| compound | symmetry | case | functional | remark | result | observed |
|---|---|---|---|---|---|---|
| Y8BTe4S3 | No. 166 | substitutional Se on the S site (SeS), 1 in 6 | r²SCAN | - | D(E) averaged from about 0.4 eV below to about 0.4 eV above E_F 0.321 states/eV per atom | - |
| NbSi2C3(0 1 0) slab | No. 44 | 9.7 Å film | r²SCAN+SOC | - | D(E) averaged from about 0.2 eV below to about 0.2 eV above E_F 0.252 states/eV per atom | - |
| Mo4ReS8Se2 | No. 8 | free-standing 2D crystal, 2 layers | rVV10 | - | energy of cleavage 0.5 J m⁻² | - |
| CsMg2Cd2As3 (cesium magnesium cadmium arsenide) | No. 47 | neutral As self-interstitial (As_i), 32-atom cell | r²SCAN+rVV10 | - | theoretical widest DOS gap near the Fermi level E_F 0.375 eV; theoretical energy separation between the highest filled and lowest empty states 0.000 eV | - |
| RbNaZnS2 | C2/c | Cu substituting for Zn, 1 in 6 | r²SCAN | - | theoretical widest DOS gap near the Fermi level E_F 2.010 eV; theoretical energy separation between the highest filled and lowest empty states 0.475 eV | - |
| TaPtS2Se2 | P3m1 | neutral Pt-on-Ta antisite, 24-atom cell, from the pure elements | MACE-MPA-0 (machine-learned potential) | doubtful: it includes the strain energy of another functional's geometry | E_form 1.8 eV | - |
| Ba2SrO3 (barium strontium oxide) | No. 70 | substitutional N on the O site (NO) (site 1 of 2), 1 in 12 | HISS | doubtful: differences from other cells or methods may come from unequal k-meshes, smearings or other settings | largest local spin magnetic moment μ_spin 0.861 μ_B | - |
| Fe5O8 (iron oxide) | No. 12 | (1 0 0) face, 9.5 Å film | HSE12s | doubtful: this k-mesh is coarse for a metal | ionization potential 5.9 eV | - |
| Hf2ZrS4Se2 | - | neutral vacancy on the Zr sublattice (VZr) in a sheet, 36-atom cell, from the pure elements | r²SCAN | - | E_form 8.4 eV | - |
| AuIn intermetallic | No. 194 | - | OFR2 | doubtful: it includes the strain energy of another functional's geometry | enthalpy of formation -0.3 eV atom⁻¹ | AuIn (phase not stated): formation enthalpy -10.8 kcal/mol (298.15 K) |
| Sc4Rh7Ge6 (scandium rhodium germanide) | No. 229 | substitutional Bi on the Ge site (BiGe), 16.7% Bi | r²SCAN | - | unit cell dimension a 8.229 Å; average distance from the dopant site to its 5 nearest neighbors 2.722 Å; atomic volume change ΔΩ/Ω_0 3.994 % | - |
| Fe3Pt5 | P2/m | - | PBEsol | - | D(E) averaged from about 0.4 eV below to about 0.4 eV above E_F 0.873 states/eV per atom; largest local spin magnetic moment μ_spin 3.098 μ_B | - |
| SbAt3 | No. 148 | substitutional Ge on the Sb site (GeSb), 25% Ge | r²SCAN+D3(BJ) | - | unit cell dimension a 7.487 Å; c 21.13 Å; average distance from the dopant site to its 6 nearest neighbors 3.015 Å; atomic volume change ΔΩ/Ω_0 -3.481 % | - |
| GaAl4N5 | I4/m | (110) surface, 13.7 Å film | r²SCAN | - | surface energy 2.3 J m⁻² | - |
| ZrPd2Si2 | Cmc21 | neutral Pd-on-Si antisite (5-fold site), 30-atom cell, from the pure elements | r²SCAN+D3(BJ)-ATM | - | E_form 1.7 eV | - |
| Ba2YInSe5 (barium yttrium indium selenide) | No. 4 | substitutional As on the Se site (AsSe) (next to 1 Y), 1 in 20 | r²SCAN | - | substitution energy E_sub 2.8 eV | - |
| FeCo2Ni intermetallic | No. 99 | (1 1 0) face, 7.0 Å film | r²SCAN | - | work function φ 4.5 eV | - |
| Ca2ZnO3 (calcium zinc oxide) | No. 71 | - | r²SCAN | doubtful | direction-averaged hole mass m_h (harmonic mean) 1.185 m_e | - |
| BaSrPd2Zn2 intermetallic | No. 164 | neutral Sr antisite on the Ba site (SrBa), 24-atom cell, from the pure elements | MS-PBEl | doubtful: it includes the strain energy of another functional's geometry | E_form -0.1 eV | - |
| Sc4AsSe4 | I4/m | (110) surface, 12.0 Å film | vdW-DF-cx | - | D(E) averaged from about 0.2 eV below to about 0.2 eV above E_F 0.301 states/eV per atom | - |
| Sn2Ge2BSi7 | No. 1 | middle pair | PBEsol | - | theoretical energy separation between the highest filled and lowest empty states 0.000 eV | - |
| Zn2GaPN4 | No. 82 | - | vdW-DF2 | - | electron effective mass m* 0.30 m_e | - |
| SrLaAgSSe2 | No. 63 | substitutional As on the Se site (AsSe), 1 in 12 | AM05 | doubtful | theoretical widest DOS gap near the Fermi level E_F 1.266 eV | - |
| Zn3SSe2(1 0 0) slab | No. 119 | 7.8 Å film | HISS+SOC | - | ionization potential 6.7 eV | - |